First-principles data

r²SCAN+U predicts that Al1 Mn1 Nb1 O5(100) in No. 2 has a surface energy of 0.87 J m⁻².
strained cells' levels (r²SCAN, without spin-orbit coupling) predicts that Rb1 Sb1 Sn1 in No. 186 (temperature: 600, bands: hse06, carriers: electrons, doping: 19) has a CBM deformation potential E_def of 3.0 eV.
r²SCAN gives Zr2CH2 in P-3m1 a cell volume per atom of 10.7 A^3/atom.
rev-vdW-DF2 gives Fe1 Ge1 W1 in No. 216 a cell volume per atom of 14.7 A^3/atom.
r²SCAN gives C2 Ge1 Si1(010) in No. 26 a surface energy of 2.21 J m⁻².
Boltzmann equation in the hybrid HSE06 predicts that Li1 Mg4 O12 V3 in No. 122 (temperature: 300) has a mean relative phonon linewidth at 300 K (HSE06) of 25.4 %.
r²SCAN+rVV10 predicts that P2 Sr1 Th1 in No. 166 has a cell volume per atom of 27.5 A^3/atom.
r²SCAN predicts that Bi1 P1 Pb2 Sn2 Te4(201) in No. 8 (remark: may be polar) has a surface energy of 0.25 J m⁻².
r²SCAN+rVV10 gives the (011) surface of alpha-SnSe in Pnma a surface energy of 0.38 J m⁻².
r²SCAN, for the best-conducting or the mean polarisation predicts that Bi4Sc2In6Ga4O21 in Cm (wavelength: 633, thickness: 10) has an energy of the first plasmon for the polarisation of highest conductivity or averaged over polarisations of 1.89 eV and a threshold energy for interband transitions to give ε″ = 1 (most conductive or averaged polarisation) of 2.09 eV.
AMSET without the carriers' screening of phonons (r²SCAN's bands fitted to HSE06's, with spin-orbit coupling) predicts that Bi4 Pb7 Te13 in No. 2 (temperature: 600, bands: hse06, carriers: electrons, doping: 19) has a fraction of electron scattering due to polar phonons in the pure crystal at 600 K of 90 %, a 1/τ_POP (electrons, pure crystal, 600 K) of 83.3 per ps and a thermoelectric power from AMSET for 10¹⁹ electrons/cm³ at 600 K of -281 uV/K.
HSE06 gives N1 Na1 O1 in No. 14 a computed direct gap Eg^dir of 4.99 eV.
PBEsol+DMFT at 600 K with a fixed double counting, paramagnetic predicts that Ni4 Zn1 Zr1 in No. 216 (double counting: fixed, kelvin: 600) has a paramagnetic DMFT band gap of 0.0 eV, a correlation-induced mass enhancement calculated with DMFT of 1.40, a linear specific-heat coefficient γ (DMFT, per f.u.) of 10.2 mJ/(mol K²), a maximum persistent local magnetic moment along one axis in the paramagnetic state (DMFT) of 0.10 μB and a largest single-axis instantaneous local moment from dynamical mean-field theory of 1.00 μB.
r²SCAN+rVV10 predicts that Nd1 Rb1 Te2 in No. 166 (temperature: 300) has a largest eigenvalue of κ_lat (r2SCAN, phonon BTE, T = 300 K) of 2.89 W/m-K, an average lattice thermal conductivity κL at 300 K without isotope scattering (Boltzmann transport equation, r2SCAN) of 2.61 W/m-K, a Γ_4ph/Γ_total of heat-carrying phonons (r2SCAN+vdW, 300 K) of 12 %, a phonon mean free path at which the normalized cumulative κL reaches 0.5 (BTE with r2SCAN, T = 300 K) of 16.1 nm, an a-axis lattice thermal conductivity at 300 K (r2SCAN, phonon BTE) of 2.89 W/m-K and a κL along b at 300 K (r2SCAN, phonon BTE) of 2.89 W/m-K.
r²SCAN+rVV10 predicts that S4 Sr1 Tb2 in No. 62 has a density of 5.19 g cm⁻³ and an energy above the convex hull of competing phases of -21 meV per atom. As measured, it has a density of 5.16 g/cm³ (CaFe2O4 type, X-ray density).
r²SCAN predicts that Be1 Pt1 S2 in No. 131 has a computed direct gap Eg^dir of 1.63 eV.
HSE06 predicts that Cd1 P2 Sn1 in No. 115 has a computed Eg of 0.71 eV. When Cd1 P2 Sn1 (chalcopyrite, I-42d) is measured, the band gap is 1.16 eV (300 K, direct, undoped).
r²SCAN gives Ag3 Li4 Sb2 in No. 156 a density of 6.08 g cm⁻³, a cohesive energy per atom of 2.65 eV/atom and a N(EF) of 0.095 per eV per atom.
r²SCAN predicts that CrMnSi4 in P4/mmm has a density of 5.24 g cm⁻³, an energy above the convex hull of competing phases of 17 meV per atom, a cohesive energy per atom of 4.47 eV/atom and a N(EF) of 0.08 per eV per atom.
r²SCAN predicts that Ge1 La1 O6 Sb1(101̄1) in No. 149 has a surface energy of 1.08 J m⁻².
r²SCAN gives Al1 Ga1 N4 Si1 Zn1(112) in No. 82 (remark: may be polar) a surface energy of 3.05 J m⁻².
r²SCAN predicts that Au1 Ba6 Ir1 in No. 43 has a density of 4.80 g cm⁻³, an energy above the convex hull of competing phases of -12 meV per atom, a cohesive energy per atom of 3.21 eV/atom and a N(EF) of 0.65 per eV per atom.
r²SCAN+rVV10 gives full-Heusler Li₂TlBi an incompressibility of 33 GPa.
r²SCAN gives Au1 Cd1 In1 in No. 166 a net magnetic moment μ of 0.00 μ_B/atom.
r²SCAN+U predicts that Mo2 O6 W1 in No. 136 has a thermal-conductivity-weighted median phonon mean free path Λ50 at 300 K (Boltzmann transport, r2SCAN with Hubbard U) of 119.0 nm and a 4-phonon to total scattering rate ratio τ_4ph⁻¹/τ_tot⁻¹ for heat-carrying modes (phonon BTE, r2SCAN+U, 300 K) of 3.0 %.
HSE06 predicts that delafossite YCuO2 in R-3m (temperature: 300) has an isotopically pure mean κL at 300 K (HSE06, BTE) of 27.87 W/m-K, a relative contribution of four-phonon processes to the scattering of heat-carrying modes at 300 K, from the Boltzmann transport equation with HSE06 of 9.9 % and a phonon mean-free-path at a normalised accumulated thermal conductivity of 0.5 at 300 K (Peierls–Boltzmann equation, HSE06) of 196.6 nm.
r²SCAN predicts that As1 Cd2 In1 S2(130) in No. 31 has a surface energy of 0.64 J m⁻².
HSE06 predicts that Al4 Ge1 Li4 Na12 Te12 in No. 197 has a formation enthalpy of -0.87 eV/atom.
r²SCAN+D4, for the best-conducting or the mean polarisation gives F24 Ge4 Hg9 Sc2 in No. 2 (wavelength: 633, thickness: 10) an energy of the first plasmon for the polarisation of highest conductivity or averaged over polarisations of 4.32 eV.
r²SCAN+rVV10 predicts that Sr₂RuC₁₈H₁₈Br₆ in No. 2 has a shear modulus of elasticity of 29 GPa and a Young modulus of 70 GPa.
phonons alone in PBEsol, at 300 K gives B4 Mo1 Ru1 in No. 59 an electron MFP at 300 K of 15.7 nm.
r²SCAN+rVV10 gives Mg4 S1 Te3 in No. 25 a shear modulus of elasticity of 15 GPa and a Young modulus of 40 GPa.